DFT results

ordered GaSb<sub>0.625</sub>As<sub>0.375</sub> (I-4m2, No. 119) was studied in B1WC (remark: doubtful: it includes the strain energy of another functional's geometry), where its ΔE<sub>mix</sub> vs. F-43m GaAs and F-43m GaSb equals 33.93 meV per atom.